Task: estimate the r2SCAN+rVV10 result for a marcasite-type OsSb2(010)/orthorhombic Sc2S3(001) stack.
Answer: work of separation W_sep 0.47 J m⁻², smallest cross-interface atomic separation 2.51 Å and interface dipole potential 0.19 eV

Q: What does r2SCAN+rVV10 give for I-42d AgInSe2(110) on P-4m2 InGaAs2(100) [zincblende (110)]?
A: The ideal work of separation is 1.15 J m⁻², the min. cross-interface atomic distance is 2.45 Å and the interface dipole energy is 0.14 eV.